Calculated properties

Within HSE06 hybrid DFT, Cr on Hf's site in HfZrO4 (space group Pc) (an ordered alloy, in its lowest form at each charge) (remark: the supercell may bias an open shell's anisotropy; not checked against measurements) is found to have a rate of change of the formation energy with equibiaxial tensile strain in (001), charge -2, Fermi level at the top of the valence band of -8 meV/% and a strain derivative of the defect formation energy under uniaxial tension along [100], charge state -2, Fermi level at the VBM of 27 meV/%.

the gas-phase dissociative electron attachment e⁻ + GaMe2(vinyl) → GaMe(vinyl)⁻ + CH3 was studied in ωB97M-V//ωB97X-D3(BJ) (remark: not checked against measurements), where its 0 K thermochemical threshold energy equals 2.12 eV.

Within r²SCAN+rVV10, (tert-butyl)phosphine adsorbed on amorphous Si2N2O functionalized with NH2 at 1.7/nm², OH at 3.4/nm² and NH at 3.4/nm² (1.18 nm² supercell) (remark: one patch of a glass that a learned potential made; the slab has a lower form) is found to have a change in the cell's dipole moment on adsorption (positive if its positive end points outward) of 0.19 e Å, a ZPE correction to E_ads of 0.02 eV and a harmonic entropy change of adsorption, ΔS_ads(250 °C, 1 bar) of -152 J/(mol K).

Within LAK on r²SCAN geometries, a Zn atom (bonded to 4 O at 1.87 to 2.12 Å) in amorphous phase of In-Ga-Zn-O with 3:1:1 cation stoichiometry (melt-quench model no. 3, without defects) (remark: such values missed their lab check; a learned potential made the glass) is found to have a nuclear quadrupole coupling constant C_Q of ⁶⁷Zn of -31.3 MHz.

Within HISS, a Ta interstitial defect (Ta_i) in Si (total spin moment of 3 μB in the +2 charge state and 2 μB in the +1 charge state) (remark: the spin is unsure) is found to have a configuration coordinate displacement ΔQ for the +2/+1 transition of 0.93 amu^½ Å and a peak atomic displacement for the +2/+1 charge-state pair of 0.05 angstrom.

An O atom (bonded to 3 Ga; 3.19 Å from the defect) at interstitial H (charge -1; as H on metal; nearest metals Ga at 1.6 Å, Zn at 1.9 Å, Ga at 2.5 Å, Zn at 3.2 Å and Zn at 3.5 Å) in amorphous phase of In-Ga-Zn-O with 1:3:6 cation stoichiometry was studied in r2SCAN meta-GGA (remark: such values missed their lab check; a learned potential made the glass; usually not the lowest form at this charge), where its ¹⁷O QCC (C_Q) equals 5.23 MHz and its asymmetry η_Q of the quadrupole coupling tensor equals 0.71.

The reaction Na-O + H2O → Na-OH + H-O of one molecule with one Na-O bond in glassy Na2Si2O5 (attack at Na in 5-fold O coordination, breaking a typical 2.33 Å bond to O, which has 1 Si and 3 Na nearest neighbors and bond angles of 94°, 101° and 113° with that bond) was studied in rev-vdW-DF2 on r²SCAN+rVV10 geometries (remark: not checked against measurements; a learned potential made the glass; other bonds change too; the search is unsure in glasses with a metal), where its pre-reaction complex (PRC) formation energy from the free gas molecule and the empty glass host equals -0.63 eV.

H migration by the interstitial mechanism in Co (space group P63/mmc) (ferromagnetic, no tunneling, in the fastest direction, nearly isotropic, under 1 bar of H2, as if the solution stayed dilute and no compound formed) was studied in r²SCAN + harmonic transition-state theory on rescaled RPBE geometries and vibrations (remark: the same calculation in RPBE missed its lab check on activation energies; this functional tends to overestimate metals' moments), where its log₁₀[Φ/(atoms m⁻¹ s⁻¹)] at 100 °C equals 9.2, its log₁₀[Φ/(atoms m⁻¹ s⁻¹)] at 400 °C equals 13.8 and its log₁₀[Φ/(atoms m⁻¹ s⁻¹)] at 800 °C equals 15.9.

the reaction Ru(Me-amd)2(CO)2(g) + 4 Zn(C2H5)2(g) → Ru(s) + 4 Zn(g) + 10 C2H4(g) + 4 HCN(g) + 2 CO(g) + 7 H2(g) (Me-amd: N,N'-dimethylacetamidinate) was studied in optB88-vdW//rev-vdW-DF2 (remark: this method missed its lab check, putting depositions too far uphill), where its electronic contribution to the reaction energy equals 17.51 eV, its reaction Gibbs energy at 200 °C with all gaseous species at partial pressures of 1 bar equals 1.16 eV, its reaction Gibbs energy at 300 °C with all gaseous species at partial pressures of 1 bar equals -1.76 eV and its reaction Gibbs energy at 400 °C with all gaseous species at partial pressures of 1 bar equals -4.67 eV.

Within r2SCAN meta-GGA, polar o-HfO2 with 6.25% of the cations replaced by Sc and 1.56% of the O sites left vacant as compensation (biaxially strained (+2%) (111) film, one Hf30Sc2O63 special quasi-random supercell, monodomain state, direction 1 the long axis and direction 3 the polar axis, with P measured from fluorite) (remark: not checked against measurements) is found to have a piezoelectric constant e33 of -1.35 C m⁻², a piezoelectric constant e31 of -3.00 C m⁻², a piezoelectric constant e32 of -1.77 C m⁻², a piezoelectric constant e15 of -0.50 C m⁻² and a piezoelectric constant e24 of 0.59 C m⁻².

The reaction H* + H* → H2(g) (recombinative desorption) at the two atoms of one dimer (Ge-H and Sn-H) on H-covered Ge(001)-2×1 (2.56 nm² cell) was studied in r²SCAN+rVV10 (remark: the surface rearranged as it relaxed), where its transition-state interatomic distance of the H–H bond made in the reaction equals 1.13 angstrom, its TS bond length of the Ge–H bond that is cleaved equals 1.68 angstrom, its TS bond length of the Sn–H bond that is cleaved equals 2.32 angstrom and its lower limit of the transition-state imaginary frequency equals 1206 cm^-1.

Within r²SCAN+rVV10, the reaction O-Hf(C5H5)(NMe2)2* + H2O2 → O-Hf(C5H5)(NMe2)(OOH)* + HNMe2 (co-reactant's ligand exchange; following O-H* + HfCp(NMe2)3 → O-Hf(C5H5)(NMe2)2* + HNMe2; the grafted Hf is bonded to one O of the surface) on hydroxylated (101) surface of α-cristobalite SiO2, 4.9 OH nm⁻², all single silanols (1.63 nm² surface cell) is found to have a transition-state Bader charge of the reacting Hf atom of 2.50 e and a transition-state Bader charge of the reacting N atom of -1.26 e.

m-phase HfO2 (P21/c), uncompensated V_O site fraction 1.56% (unstrained Hf32O63 supercell) was studied in DFT (PBEsol) (remark: not checked against measurements), where its min(a_pc, b_pc, c_pc) equals 5.094 angstrom, its median of the three pseudocubic lattice parameters equals 5.178 angstrom and its long-axis lattice parameter of the pseudocubic cell equals 5.262 angstrom.

bilayer α-In2Se3 with oppositely polarized layers (tetrahedral sides inward) sliding from AcBbA BcCaB into AcBbA CaAbC registry (out-of-plane pressure of 0.5 GPa, stacking labeled bottom to top, anions in uppercase) was studied in HSE06-D3(BJ) on r²SCAN+rVV10 geometries (remark: not checked against measurements; a layer's own planes slip at some shifts, so it may keep its form only by symmetry), where its change in the electrostatic potential rise from the vacuum below to the vacuum above equals -1.2 mV and its switchable P_2D (half the absolute change in vertical dipole per area) equals 0.005 pC/m.

Within harmonic transition-state theory on optB88-vdW//rev-vdW-DF2, SiHI2(ads) → SiHI(ads) + I(ads) on Si-terminated Mo3Si(110) (remark: the same calculation in rev-vdW-DF2 missed its lab check on barriers) is found to have a log10 of the rate constant of the forward reaction in s⁻¹ at 200 °C of 10.6, a log10 of the rate constant of the forward reaction in s⁻¹ at 300 °C of 11.0, a log10 of the rate constant of the forward reaction in s⁻¹ at 400 °C of 11.3 and a log10(k_rev/s⁻¹) at 300 °C, per site at unit coverages of 10.6.

Ga replacing Bi (GaBi) in rhombohedral Bi2Te3 (each chemical potential set to the energy per atom of the pure element) was studied in r²SCAN+rVV10 with HSE06 band edges (remark: not checked against measurements), where its defect formation energy at mid-gap equals 0.35 eV and its most stable charge state with the Fermi level at midgap equals 0.00 e.

Within HSE06 on r²SCAN geometries, a Zn atom (neighbours O at 1.94, 1.98 and 2.08 Å; nearest metal In at 2.83 Å; 5.28 Å from the defect) with the most spin in its sphere at an O vacancy holding one H (charge 0; as H on metal; the missing O was bonded to 1 In and 3 Zn; nearest metals Zn at 1.7 Å, Zn at 1.9 Å, Zn at 2.6 Å, In at 2.7 Å and Ga at 3.2 Å) in non-crystalline InGaZnO4 (remark: a learned potential made the glass; this form is never the stable one in HSE06) is found to have a s-orbital spin population in the atom's PAW sphere of 0.088 electrons, a p spin population ρ_p inside the atom's PAW sphere of 0.065 electrons and a spin-up minus spin-down d occupation in the atom's PAW sphere of 0.003 electrons.

Mg replacing Al (MgAl) in corundum (Al2O3) (in the q = -1 charge state) was studied in DFT (PBEsol), where its distance between Mg and its 3 nearest O neighbours equals 1.95 angstrom, its harmonic magnesium–oxygen stretch constant for the 3 closest oxygen atoms equals 6.6 eV/Å², its interatomic distance r between Mg and its 4th–6th closest O atoms equals 2.09 angstrom and its k_stretch(Mg–O) for the 4th–6th nearest O equals 1.7 eV/Å².

Within PBE0-D3(BJ), the gas-phase reaction W(CO)5(SMe2) → W(CO)5 + Me2S (remark: this method missed its lab check) is found to have a DH_298 (bond dissociation enthalpy) of 159.6 kJ/mol and an entropy of reaction, ΔS_rxn (T = 298 K, P = 1 bar) of 165 J/(mol K).

Within LDA on rescaled PBEsol geometries, the [1-11] step on the (110) surface of WSi2 (C11b structure, unreconstructed, one layer high, from the vicinal (3 2 -1) surface with terraces 9.8 Å wide, lowest-energy edge termination in PBEsol at midway chemical potentials, whose least coordinated atom is Si with 5 neighbours, stoichiometric) (remark: such dipoles came out smaller than the few measured ones) is found to have a step-induced dipole moment μ per edge repeat (μ > 0 lowers the work function) of -0.155 D.

Mg on Ga's site next to interstitial H in β-Ga2O3 (space group C2/m) (charge 0, at a 6-fold site of Ga, C1 symmetry) was studied in PBEsol at r²SCAN's lattice, where its H–O bond length at the defect equals 1.008 angstrom and its H...O separation between the hydrogen of the defect and the closest acceptor it points towards equals 1.753 angstrom.

A surface O atom (bonded to 2 H and Hf; donating an H bond to F, donating an H bond to O; 1.2 Å below the adsorbate-free surface's top heavy atom) beside intact adsorbed BF3 on a-HfO2 with OH coverage of 6.7 nm⁻² (θ = 0.84 nm⁻²) was studied in r²SCAN ΔSCF on r²SCAN+rVV10 geometries (remark: its lab check passed, but had no case like this; one small patch, and a learned potential made the glass; a bond of the surface opens), where its O 1s binding energy (referenced to the vacuum level of the adsorbate-free surface, calibrated to one measured line) equals 537.88 eV, its O 1s binding energy shift relative to the substrate peak equals 3.53 eV, its initial-state contribution to the substrate-referenced oxygen 1s binding-energy shift equals 1.80 eV and its relaxation contribution to the O 1s chemical shift with respect to the substrate peak equals 1.73 eV.

the Ru(0001)/double-layer graphene coincidence interface containing Cu (a single solute atom per 0.82 nm², 13:16 in-plane cell ratio, misoriented by 13.9°, graphene strained -1%/-1%) was studied in r²SCAN+rVV10 (remark: the same calculation in r2SCAN missed its lab check; an idealized interface, with no sites tried inside the graphene), where its strengthening/embrittling energy per solute atom in the Rice-Wang model (solute on the cleaved graphene face, embrittling when negative) equals 3.50 eV and its change in the work of separation per area (solute on the graphene fracture surface) equals 0.68 J/m².

Within rev-vdW-DF2//r²SCAN+rVV10, adsorbed NbCl5 on the hydroxylated (-111) surface of monoclinic ZrO2, with 4.5 bridging OH groups per nm² (undissociated, 0.75 molecules/nm²) (remark: not checked against measurements; a bond of the surface opens) is found to have an adsorption energy (negative if bound) of -2.44 eV.